DFT results

crystal  symmetry  case  theory  remark  result
amorphous InGaZnO4 (cooled at 3 K/ps)  -  Ga atom (with a share of the trapped electrons; neighbours O at 1.90, 1.91 and 1.95 Å; nearest metal In at 2.73 Å; 2.55 Å from the defect) at an O vacancy holding one H (charge -1; as H on metal; the missing O was bonded to 3 Ga; nearest metals Ga at 1.9 Å, Ga at 2.4 Å, Ga at 2.5 Å, Ga at 2.7 Å and Zn at 3.4 Å)  r2SCAN meta-GGA  such values missed their lab check; a learned potential made the glass; it may ionize in a larger cell; metals trap two of the electrons, and in HSE06 such forms are almost never as stable as charge +1; the sign means little, as η is near 1  ⁷¹Ga quadrupole coupling C_Q (eQV_zz/h) 14.7 MHz; asymmetry ηQ of the quadrupole coupling tensor 0.89
dissociation of adsorbed CH₂C(O)CHN(CH₂)CH₂O into adsorbed CH₂N(CH₂)CHC(CH₂)O and O on Cu(111)  -  -  optB88-vdW//rev-vdW-DF2  not checked against measurements  energy of reaction with all species adsorbed separately 0.51 eV
MgAlSi  Pnma  -  PBEsol + Boltzmann transport  the same calculation in r2SCAN missed its lab check  ρa(673 K), phonon-limited 69.3 μΩ-cm; phonon-limited electrical resistivity along b at 673 K 18.2 μΩ-cm; electron-phonon resistivity at 673 K along [001] 24.1 μΩ-cm; direction-averaged phonon-limited resistivity at 673 K 27.1 μΩ-cm
N(CH₃)₂ ligand loss, Al(N(CH₃)₂)(CH₃)* → Al(CH₃)* + N(CH₃)₂*, on the Al/Sc-terminated (111) face of Al₃Sc  -  -  harmonic transition-state theory on r2SCAN+rVV10//rev-vdW-DF2  the same calculation in rev-vdW-DF2 missed its lab check on barriers; the saddle has no imaginary mode on a rigid slab  log10 kf(200 °C) in s⁻¹ 5.8; log10 kf(300 °C) in s⁻¹ 7.1; log10 kf(400 °C) in s⁻¹ 8.1; log10 of the site-normalized backward rate constant in s⁻¹ at unit coverages, 300 °C 9.4